BaMn5O6 in C2; r2SCAN+U; net moment 0.00 μB per atom
RbNaBa2Cl6 in Fm-3m; DFT (PBEsol); net moment 0.00 μB per atom
BaLaCu4O8 in Pmmm; r2SCAN meta-GGA (remark: the magnetic order is undecided); net moment 0.07 μB per atom
ScMgRuAu in F-43m; r2SCAN meta-GGA; net moment 0.00 μB per atom
Sr2Hf2Ta2O11 in P21/c; HSE06 hybrid DFT; net moment 0.00 μB per atom
Na2Sr8Si3Bi2 in R-3m; r2SCAN meta-GGA; net moment 0.00 μB per atom
PbLu2Se4 in I41/amd; HSE06+D3; net moment 0.00 μB per atom
Nd3Fe4O12 in Pm; r2SCAN+U (remark: 4f moments left out); net moment 0.00 μB per atom
NdPdAg4As2 in P21/m; r2SCAN meta-GGA (remark: 4f moments left out); net moment 0.00 μB per atom
CuHgGaSe3 in C2221; r2SCAN meta-GGA; net moment 0.00 μB per atom
Ag3TaS4 in Pmn21; r2SCAN+rVV10; net moment 0.00 μB per atom
Rb2AsTe3 in P-1; r2SCAN+rVV10; net moment 0.00 μB per atom
KScSnS4 in P21/m; DFT (PBE); net moment 0.00 μB per atom
LiHo4CoO8 in C2/m; r2SCAN+U (remark: 4f moments left out); net moment 0.00 μB per atom
CaCoO2 in P21/m; r2SCAN meta-GGA; net moment 0.00 μB per atom
LaMgGa in P-62m; r2SCAN meta-GGA; net moment 0.00 μB per atom